crystal  system  theory  remark  core-electron binding energy shift ΔCEBE of O 1s from the O mean in the defect-free film [eV]
InGaZnO4 (amorphous, quench rate = 3 K/ps)  O atom (of a hydroxyl; neighbours Zn at 2.13 Å (which has 4 O), In at 2.20 Å (6 O), In at 2.20 Å (5 O); H at 0.980 Å; 0.98 Å from the defect) at an O vacancy holding two H (charge +2; as one H on metal and a hydroxyl; the missing O was bonded to 2 In and 1 Ga; nearest metals Ga at 1.9 Å, In at 2.0 Å, In at 2.3 Å, Ga at 3.3 Å and Zn at 3.6 Å)  r2SCAN ΔSCF  a learned potential made the glass; without the cell's charged background, about 0.2 eV higher per unit of positive charge  1.94